Simulation summary

HgTlInPbBr4 (Cm); HSE06 (remark: doubtful: it includes the strain energy of another functional's geometry); energy of mixing from HgTl2PbBr4 and HgIn2PbBr4 in the C2/m structure: 0.222 meV/atom